{"compound": "alpha-aluminum oxide", "space_group": "No. 167", "system": "Ta dopant on an Al site, defect conc. 1E20/cm³, zero charge, 2 unpaired e⁻", "method": "PBEsol (partly with r2SCAN force constants) + T-matrix and Boltzmann transport", "remark": "the same calculation in r2SCAN missed its lab check; leaves out scattering by the defect's spin or reorientation; sensitive to a small gap between the defect's levels", "average phonon-defect scattering rate at 2 THz due to force-constant changes only [ns⁻¹]": 1.7, "average phonon-defect scattering rate at 3 THz due to force-constant changes only [ns⁻¹]": 9.9, "average phonon-defect scattering rate at 4 THz due to force-constant changes only [ns⁻¹]": 37, "average phonon-defect scattering rate at 6 THz due to force-constant changes only [ns⁻¹]": 130, "average phonon-defect scattering rate at 8 THz due to force-constant changes only [ns⁻¹]": 120, "average phonon-defect scattering rate at 12 THz due to force-constant changes only [ns⁻¹]": 130}
{"compound": "wurtzite AlN", "space_group": "P63mc", "system": "Fe on Al's site, charge +2, 3 unpaired electrons, no free-carrier scattering, 1e20 defects/cm³", "method": "r2SCAN + T-matrix and Boltzmann transport", "remark": "this method missed its lab check on dopants that give free carriers; the defect's scattering is probably a little low; leaves out scattering by the defect's spin or reorientation; rough, as its electronic state depends on the k-points; the force constants are rough", "average phonon-defect scattering rate at 2 THz due to force-constant changes only [ns⁻¹]": 2.4, "average phonon-defect scattering rate at 3 THz due to force-constant changes only [ns⁻¹]": 15, "average phonon-defect scattering rate at 4 THz due to force-constant changes only [ns⁻¹]": 57, "average phonon-defect scattering rate at 6 THz due to force-constant changes only [ns⁻¹]": 90, "average phonon-defect scattering rate at 8 THz due to force-constant changes only [ns⁻¹]": 89, "average phonon-defect scattering rate at 12 THz due to force-constant changes only [ns⁻¹]": 140}
{"compound": "4H-silicon carbide", "system": "F interstitial, 4H phase, 1 × 10^20 cm^-3 of defects with charge +1, ignoring phonon scattering by free carriers", "method": "r2SCAN + T-matrix and Boltzmann transport", "remark": "this method missed its lab check on dopants that give free carriers; the defect's scattering is probably a little low; rough, as an atom is too loosely held to be harmonic", "average phonon-defect scattering rate at 2 THz due to force-constant changes only [ns⁻¹]": 0.050, "average phonon-defect scattering rate at 3 THz due to force-constant changes only [ns⁻¹]": 0.40, "average phonon-defect scattering rate at 4 THz due to force-constant changes only [ns⁻¹]": 4.0, "average phonon-defect scattering rate at 6 THz due to force-constant changes only [ns⁻¹]": 62, "average phonon-defect scattering rate at 8 THz due to force-constant changes only [ns⁻¹]": 100, "average phonon-defect scattering rate at 12 THz due to force-constant changes only [ns⁻¹]": 66}
{"compound": "cubic boron phosphide", "system": "Ni interstitial, q = +1, 1 unpaired spin, defect density 1e20 cm⁻³, without phonon-carrier scattering", "method": "r2SCAN + T-matrix and Boltzmann transport", "remark": "this method missed its lab check on dopants that give free carriers; leaves out scattering by the defect's spin or reorientation; sensitive to a small gap between the defect's levels", "average phonon-defect scattering rate at 1.5 THz due to force-constant changes only [ns⁻¹]": 0.15, "average phonon-defect scattering rate at 2 THz due to force-constant changes only [ns⁻¹]": 0.50, "average phonon-defect scattering rate at 3 THz due to force-constant changes only [ns⁻¹]": 2.9, "average phonon-defect scattering rate at 4 THz due to force-constant changes only [ns⁻¹]": 12, "average phonon-defect scattering rate at 6 THz due to force-constant changes only [ns⁻¹]": 85, "average phonon-defect scattering rate at 8 THz due to force-constant changes only [ns⁻¹]": 82}
{"compound": "sphalerite zinc selenide", "system": "Ge dopant on a Zn site, 1 × 10²⁰ neutral defects per cubic centimeter", "method": "r2SCAN + T-matrix and Boltzmann transport", "remark": "this method missed its lab check", "average phonon-defect scattering rate at 0.5 THz due to force-constant changes only [ns⁻¹]": 0.91, "average phonon-defect scattering rate at 1 THz due to force-constant changes only [ns⁻¹]": 100, "average phonon-defect scattering rate at 1.5 THz due to force-constant changes only [ns⁻¹]": 77, "average phonon-defect scattering rate at 2 THz due to force-constant changes only [ns⁻¹]": 47, "average phonon-defect scattering rate at 3 THz due to force-constant changes only [ns⁻¹]": 26}
{"compound": "rhombohedral indium gallium zinc oxide", "space_group": "No. 160", "system": "Na dopant on a Ga site, ordered approximant, net defect charge -2 e, 1×10²⁶ defects/m³, e-ph scattering omitted", "method": "r2SCAN + T-matrix and Boltzmann transport", "remark": "this method missed its lab check on dopants that give free carriers; the defect's scattering is probably a little low; the real, disordered material conducts heat much less well", "average phonon-defect scattering rate at 1.5 THz due to force-constant changes only [ns⁻¹]": 2.3}
{"compound": "cubic boron nitride", "space_group": "No. 216", "system": "C interstitial, q = -1, 1 unpaired spin, defect density 1e20 cm⁻³, without phonon-carrier scattering", "method": "PBEsol (partly with r2SCAN force constants) + T-matrix and Boltzmann transport", "remark": "the same calculation in r2SCAN missed its lab check on dopants that give free carriers; the defect's scattering is probably a little low; leaves out scattering by the defect's spin or reorientation; from a small supercell, whose images affect the defect strongly", "average phonon-defect scattering rate at 3 THz due to force-constant changes only [ns⁻¹]": 0.46, "average phonon-defect scattering rate at 4 THz due to force-constant changes only [ns⁻¹]": 1.8, "average phonon-defect scattering rate at 6 THz due to force-constant changes only [ns⁻¹]": 27, "average phonon-defect scattering rate at 8 THz due to force-constant changes only [ns⁻¹]": 130, "average phonon-defect scattering rate at 12 THz due to force-constant changes only [ns⁻¹]": 100, "average phonon-defect scattering rate at 16 THz due to force-constant changes only [ns⁻¹]": 94}
{"compound": "β-gallium(III) oxide", "space_group": "No. 12", "system": "Au dopant on a Ga site, oct. Ga site, uncharged, defect conc. 1E20/cm³", "method": "PBEsol (partly with r2SCAN force constants) + T-matrix and Boltzmann transport", "remark": "the same calculation in r2SCAN missed its lab check", "average phonon-defect scattering rate at 1.5 THz due to force-constant changes only [ns⁻¹]": 1.3, "average phonon-defect scattering rate at 2 THz due to force-constant changes only [ns⁻¹]": 5.1, "average phonon-defect scattering rate at 3 THz due to force-constant changes only [ns⁻¹]": 30, "average phonon-defect scattering rate at 4 THz due to force-constant changes only [ns⁻¹]": 51, "average phonon-defect scattering rate at 6 THz due to force-constant changes only [ns⁻¹]": 65}
{"compound": "diamond (carbon)", "system": "Fe interstitial, defects of charge +2 at 1 × 10²⁰ cm⁻³, no scattering by free electrons or holes", "method": "HSE06 (partly with r2SCAN force constants) + T-matrix and Boltzmann transport", "remark": "the same calculation in r2SCAN missed its lab check on dopants that give free carriers; from a small supercell, whose images affect the defect strongly", "average phonon-defect scattering rate at 4 THz due to force-constant changes only [ns⁻¹]": 26, "average phonon-defect scattering rate at 6 THz due to force-constant changes only [ns⁻¹]": 900, "average phonon-defect scattering rate at 8 THz due to force-constant changes only [ns⁻¹]": 270, "average phonon-defect scattering rate at 12 THz due to force-constant changes only [ns⁻¹]": 230, "average phonon-defect scattering rate at 16 THz due to force-constant changes only [ns⁻¹]": 180, "average phonon-defect scattering rate at 24 THz due to force-constant changes only [ns⁻¹]": 170}
{"compound": "beta-silicon nitride", "system": "Al dopant on a Si site, neutral charge state, 1 unpaired electron, defect concentration 1 × 10²⁰ cm⁻³", "method": "HSE06 (partly with r2SCAN force constants) + T-matrix and Boltzmann transport", "remark": "the same calculation in r2SCAN missed its lab check; leaves out scattering by the defect's spin or reorientation; this method makes the pure crystal's conductivity far too high", "average phonon-defect scattering rate at 2 THz due to force-constant changes only [ns⁻¹]": 0.58, "average phonon-defect scattering rate at 3 THz due to force-constant changes only [ns⁻¹]": 5.7, "average phonon-defect scattering rate at 4 THz due to force-constant changes only [ns⁻¹]": 10, "average phonon-defect scattering rate at 6 THz due to force-constant changes only [ns⁻¹]": 79, "average phonon-defect scattering rate at 8 THz due to force-constant changes only [ns⁻¹]": 130, "average phonon-defect scattering rate at 12 THz due to force-constant changes only [ns⁻¹]": 110}
{"compound": "cubic BAs", "space_group": "F-43m", "system": "Y on B's site, charge +2, Y relaxed off the site, no free-carrier scattering, 1e20 defects/cm³", "method": "HSE06 (partly with r2SCAN force constants) + T-matrix and Boltzmann transport", "remark": "the same calculation in r2SCAN missed its lab check on dopants that give free carriers; rough, as its electronic state depends on the k-points; the force constants are rough", "average phonon-defect scattering rate at 1.5 THz due to force-constant changes only [ns⁻¹]": 3.7, "average phonon-defect scattering rate at 2 THz due to force-constant changes only [ns⁻¹]": 60, "average phonon-defect scattering rate at 3 THz due to force-constant changes only [ns⁻¹]": 51, "average phonon-defect scattering rate at 4 THz due to force-constant changes only [ns⁻¹]": 140, "average phonon-defect scattering rate at 6 THz due to force-constant changes only [ns⁻¹]": 99, "average phonon-defect scattering rate at 8 THz due to force-constant changes only [ns⁻¹]": 100}
{"compound": "zinc-blende GaAs", "space_group": "F-43m", "system": "Ta on Ga's site, charge +1, 1 unpaired electron, no free-carrier scattering, 1e20 defects/cm³", "method": "r2SCAN + T-matrix and Boltzmann transport", "remark": "this method missed its lab check on dopants that give free carriers; the defect's scattering is probably a little low; leaves out scattering by the defect's spin or reorientation; the force constants are rough; sensitive to a small gap between the defect's levels", "average phonon-defect scattering rate at 0.5 THz due to force-constant changes only [ns⁻¹]": 0.16, "average phonon-defect scattering rate at 1 THz due to force-constant changes only [ns⁻¹]": 4.9, "average phonon-defect scattering rate at 1.5 THz due to force-constant changes only [ns⁻¹]": 58, "average phonon-defect scattering rate at 2 THz due to force-constant changes only [ns⁻¹]": 59, "average phonon-defect scattering rate at 3 THz due to force-constant changes only [ns⁻¹]": 46, "average phonon-defect scattering rate at 4 THz due to force-constant changes only [ns⁻¹]": 11}
{"compound": "zincblende indium phosphide", "system": "Cu interstitial, defects of charge +1 at 1 × 10²⁰ cm⁻³, no scattering by free electrons or holes", "method": "HSE06 (partly with r2SCAN force constants) + T-matrix and Boltzmann transport", "remark": "the same calculation in r2SCAN missed its lab check on dopants that give free carriers; the defect's scattering is probably a little low; rough, as it relaxed to another structure than r2SCAN's; that move may be an artifact of one k-point", "average phonon-defect scattering rate at 0.5 THz due to force-constant changes only [ns⁻¹]": 0.0062, "average phonon-defect scattering rate at 1 THz due to force-constant changes only [ns⁻¹]": 0.25, "average phonon-defect scattering rate at 1.5 THz due to force-constant changes only [ns⁻¹]": 5.5, "average phonon-defect scattering rate at 2 THz due to force-constant changes only [ns⁻¹]": 24, "average phonon-defect scattering rate at 3 THz due to force-constant changes only [ns⁻¹]": 20}
{"compound": "B4 zinc oxide", "system": "C interstitial, q = +1, 1 unpaired spin, defect density 1e20 cm⁻³, without phonon-carrier scattering", "method": "PBEsol (partly with r2SCAN force constants) + T-matrix and Boltzmann transport", "remark": "the same calculation in r2SCAN missed its lab check on dopants that give free carriers; the defect's scattering is probably a little low; leaves out scattering by the defect's spin or reorientation; from a small supercell, whose images affect the defect strongly; rough, as an atom is too loosely held to be harmonic", "average phonon-defect scattering rate at 1.5 THz due to force-constant changes only [ns⁻¹]": 7.4, "average phonon-defect scattering rate at 2 THz due to force-constant changes only [ns⁻¹]": 52, "average phonon-defect scattering rate at 3 THz due to force-constant changes only [ns⁻¹]": 66, "average phonon-defect scattering rate at 4 THz due to force-constant changes only [ns⁻¹]": 58}